Computed values

Calculations on a (010) slab of SrLaCuTe3 in #11 (film 4.4 angstroms in thickness) with r²SCAN yield a CBM depth below vacuum of 3.01 eV.
With GGA-PBEsol, we obtain for an In_Ge center in perovskite zinc metagermanate in #62 (sublattice concentration 1/8) (remark: doubtful: the moment doesn't fit the electron count, so bands are partly filled on this k-mesh) a net spin magnetization integrated over the cell of 0.749 Bohr magnetons and a largest single-site spin moment (m_max) of 0.053 Bohr magnetons.
With MS-B86bl, we obtain for an Al_Ga center in SrGaSi in #187 (sublattice concentration 1/8) (remark: doubtful: it includes the strain energy of another functional's geometry) a ΔE_sub of 0.14 eV.
Calculations on an As_S center (next to 3 Pt) in ZrPt2S2Se4 in #156 (12.5% As substitution) with GFN1-xTB (tight binding) (remark: doubtful: it relaxed to a cell whose proportions differ from the given one's by over 8%) yield an average DOS within approximately ±0.4 eV of the Fermi level of 0.701 states/eV per atom.